* Ca2H3Br in #164, (10-10) facet, 10.0 Å film: HISS (remark: doubtful: it includes the strain energy of another functional's geometry) surface energy per unit area 0.90 J/m²
* CoPtCuAl5 in #99, (110) facet, 10.0 Å film: DFT-PBEsol surface energy per unit area 1.49 J/m²